DFT results

At the SevenNet-0 (machine-learned potential) level, orthorhombic ZrSi₂O₆ (C222) (under biaxial strain of -1.2% in the (001) plane) shows an energy relative to the unstrained structure of 1.490 meV per atom and an average in-plane stress (tensile positive) of -1.121 GPa.
According to LDA, PbTiO3 (P4mm) has a theoretical minimum vertical band gap of 1.799 eV.
At the r2SCAN level, trigonal Ti₃W₃Al₂C₄ (P3̄m1) shows a unit-cell parameter a of 3.018 angstrom, a lattice parameter c of 18.70 angstrom, a calculated density of 8.976 g/cm3 and a mean NN distance of 2.226 angstrom.
According to PBEsol, orthorhombic HfTi₃O₈ (C222) (under biaxial strain of +4.5% in the (010) plane) (remark: doubtful) has an energy relative to the unstrained structure of 42.07 meV per atom.
According to MACE-MPA-0 (machine-learned potential), hcp Cu has a minimum optical phonon frequency ω_min at the Γ point (imaginary modes negative) of 105.1 cm-1.
According to PET-OMat-S (machine-learned potential), trigonal Al₄N₃P (P3m1) has a ΔH_f of -1.03 eV per atom.
According to PBE, orthorhombic WTiO₄ (Cmmm) ([100]–[010] shear strain: +1.12%) has an electronic DOS in a window of about ±0.2 eV centered on the Fermi energy of 0.640 states/eV per atom, an energy relative to the unstrained structure of 0.170 meV per atom and a shear stress of 0.437 GPa.
At the PET-OMat-S (machine-learned potential) level, orthorhombic AgCuNiSn (Pmm2) (remark: without LO-TO splitting) shows a highest phonon wavenumber at q = 0 (without LO–TO splitting) of 203 cm-1.
At the r2SCAN level, In3PAs2 (Cmc21) shows a volume of 27.5 Å³ per atom.
At the r2SCAN level, akimotoite (MgSiO₃) (remark: doubtful: it includes the strain energy of another functional's geometry) shows an E − E(C2/m) of -145.1 meV per atom.
According to GFN1-xTB (tight binding), NbMoS4 (P-3m1) (+0.8% biaxial strain in the (0001) plane) (remark: doubtful: it relaxed to a cell whose proportions differ from the given one's by over 8%) has a volume of 17.2 Å³ per atom.
According to r2SCAN, RbNa2CrO3 (Pnma) has a net spin moment of 0.43 Bohr magnetons per atom.